Computed values

[ωB97M-V//r2SCAN+rVV10] Mo(CO)6 adsorbed on bare amorphous InGaZnO4, coverage 0.86 per nm², intact (remark: not checked against measurements; one small patch, and a learned potential made the glass): electronic adsorption energy ΔE_ads, exothermic negative = -1.10 eV
[optB88-vdW//rev-vdW-DF2] HCHO* on γ-TiAl(110) with Al termination (remark: the same calculation in rev-vdW-DF2 missed its lab check): adsorbate binding energy (negative = attractive) = -2.25 eV, energy of formation from CH4(g), H2O(g) and H2(g) = 0.01 eV